First-principles data

crystal & symmetry & system & functional & AIMD crystal volume at 1100 K [Å3/atom] \\
\hline
Ba$_{4}$ZnSi$_{3}$ & Amm2, #38 & temperature: 1100, phases: both & r2SCAN & 34.97 \\